- Cu2O(100) with 5.6 bridging OH per nm² (a model of copper's native oxide), carrying the product of Mo(CO)6 → Mo(CO)5* + CO, H2 adsorbed, 1.43 nm² cell: r2SCAN+rVV10 dipole moment change per cell upon adsorption (positive end outward = positive) 0.01 e Å, ZPE correction to E_ads 0.04 eV, entropy of adsorption in the harmonic approximation at 250 °C and 1 bar -59 J/(mol K)
- CH3N(CH)NH* dissociation to CH3N(CH)N* + H* at the (111) surface of platinum: RPBE//rev-vdW-DF2 Ea from the adsorbed reactant 0.89 eV
- SiC [F-43m], in shear on (111) along [11-2], other stresses relaxed: r2SCAN change in volume when sheared to 1.4% strain 0.0 %, change in volume when sheared to 3.5% strain 0.0 %, change in volume when sheared to 7% strain -0.1 %, change in volume when sheared to 10.5% strain -0.2 %, change in volume when sheared to 14% strain -0.4 %, change in volume when sheared to 17.5% strain -0.8 %
- oxidative addition reaction [Rh(acac)] + CH3OH → [RhH(CH3O)(acac)] in the gas phase, acac: acetylacetonate: ωB97X-D3(BJ) Hirshfeld atomic charge q(Rh) in the product 0.43 e
- orthorhombic antipolar ZrO2 (space group No. 61, Pbca) containing barium on 3.12% of its cation sites and charge-balancing oxygen vacancies on 1.56% of its O sites, clamped to the polar phase's (001) plane at +3% biaxial strain, in its own lowest orientation, one quasi-random Zr31BaO63 cell: r2SCAN+rVV10 average effective coordination number of Ba 7.3, mean bond length around Ba 2.665 Å, average effective coordination number of Zr 6.6, mean bond length around Zr 2.162 Å, average effective coordination number of O 3.3, mean bond length around O 2.160 Å
- β-N4Si3, Nb dopant on a Si site, charge +1, no free-carrier scattering, averaged over directions: r2SCAN + T-matrix and Boltzmann transport (remark: this method missed its lab check on dopants that give free carriers; the defect's scattering is probably a little low; may not be converged in the phonon mesh; this method makes the pure crystal's conductivity far too high) κ_lat(300 K) at a defect concentration of 1×10¹⁷ cm⁻³ 204 W/m-K, phonon thermal conductivity at 300 K and a defect density of 1 × 10¹⁸ cm⁻³ 197 W/m-K, kL (300 K, defect conc. 1e19 cm⁻³) 156 W/m-K, 300 K lattice thermal conductivity at a defect density of 1E20 cm-3 76.5 W/m-K
- P42/nmc ZrO2 containing 12.5 cation% Al, 6.25 cation% Ti and compensating vacancies on 3.12% of O sites, stress-free, one quasi-random Zr26Al4Ti2O62 cell: r2SCAN (remark: the same calculation in r2SCAN+rVV10 missed its lab check; the tetragonal cell is distorted, and is tetragonal only on average) mean static relative permittivity at constant strain 30.1, minimum principal static dielectric constant (clamped, constant strain) 18.9, median principal value of the static relative permittivity tensor, constant strain 33.1, highest principal static k value at fixed strain 38.4
- surface reaction C2H5(ads) + O(ads) → CH3CH(ads) + OH(ads) on Ru(10-15): optB88-vdW//rev-vdW-DF2 (remark: not checked against measurements) reaction energy E_rxn, non-interacting separate adsorbates 0.12 eV